Simulation summary

Formula & System & Method & Remark & O 1s final-state shift vs. the substrate line [eV] \\
\hline
hydroxylated wurtzite ZnO(0001), with 5.6 bridging OH per nm² & O atom (in C4H10AlO; bonded to C and Al, and to Zn of the surface) of the adsorbed product of the step O-H* + AlMe2(OiPr) → O-AlMe(OiPr)* + CH4, coverage 0.92 per nm² & r²SCAN ΔSCF on r²SCAN+rVV10 geometries & its lab check passed, but had no case like this; the slab has an unscreened polarization field; the product may have lower forms & 0.97 \\